r2SCAN+rVV10 predicts that a (1 1 -1)-oriented RbIn2As2 surface [C2/m] has a surface energy of 0.42 J/m².